PET-OMAD-S (machine-learned potential) gives In5N2As3 (R3m) (remark: without LO-TO splitting) a maximum zone-center phonon frequency (no LO-TO splitting) of 494 1/cm. PET-OMAD-S+D3(BJ) (machine-learned potential) gives Sb2STe2 (R3m) (remark: without LO-TO splitting) a maximum zone-center phonon frequency (no LO-TO splitting) of 213 1/cm. PET-OMat-S (machine-learned potential) predicts that NiCoGeSi (Pmc21) (remark: without LO-TO splitting) has a maximum zone-center phonon frequency (no LO-TO splitting) of 384 1/cm. PET-OMat-S+D3(BJ) (machine-learned potential) gives SnGeS2Se2 (Pm) (remark: without LO-TO splitting) a maximum zone-center phonon frequency (no LO-TO splitting) of 325 1/cm. Stillinger-Weber (force field) gives Hg4ZnSe5 (R3m) (remark: without LO-TO splitting) a maximum zone-center phonon frequency (no LO-TO splitting) of 310 1/cm. SevenNet-0 (machine-learned potential) gives NiPdGeSi (Pmn21) (remark: doubtful: it relaxed to a cell whose proportions differ from the given one's by over 8%; without LO-TO splitting) a maximum zone-center phonon frequency (no LO-TO splitting) of 371 1/cm. MACE-MPA-0 (machine-learned potential) predicts that Sb4Se3Te3 (C2/m) (remark: without LO-TO splitting) has a maximum zone-center phonon frequency (no LO-TO splitting) of 187 1/cm. MACE-MPA-0 (machine-learned potential) gives Sn2Pd2TaSc (R3m) (remark: without LO-TO splitting) a maximum zone-center phonon frequency (no LO-TO splitting) of 197 1/cm. SevenNet-l3i5+D3(BJ) (machine-learned potential) predicts that NbLuS6 (Pm) (remark: without LO-TO splitting) has a maximum zone-center phonon frequency (no LO-TO splitting) of 515 1/cm. MACE-MPA-0 (machine-learned potential) gives Sn4CuAu3 (P-3m1) (remark: without LO-TO splitting) a maximum zone-center phonon frequency (no LO-TO splitting) of 184 1/cm. MACE-MPA-0 (machine-learned potential) predicts that ZrCdY2O6 (P21/c) (remark: without LO-TO splitting) has a maximum zone-center phonon frequency (no LO-TO splitting) of 670 1/cm. GGA-PBEsol gives NbTa5 (P2/m) (remark: without LO-TO splitting) a maximum zone-center phonon frequency (no LO-TO splitting) of 175 1/cm. SevenNet-l3i5 (machine-learned potential) gives AlB2P2As (P3m1) (remark: doubtful: it relaxed to a cell whose proportions differ from the given one's by over 8%; without LO-TO splitting) a maximum zone-center phonon frequency (no LO-TO splitting) of 763 1/cm. SevenNet-0 (machine-learned potential) predicts that CsRbO2 (Imm2) (remark: without LO-TO splitting) has a maximum zone-center phonon frequency (no LO-TO splitting) of 891 1/cm. PET-OMat-S (machine-learned potential) gives Pt2GeSi (Pmma) (remark: without LO-TO splitting) a maximum zone-center phonon frequency (no LO-TO splitting) of 331 1/cm. rigid-ion Morse (force field) predicts that Ca3SrO4 (R-3m) (remark: without LO-TO splitting) has a maximum zone-center phonon frequency (no LO-TO splitting) of 570 1/cm.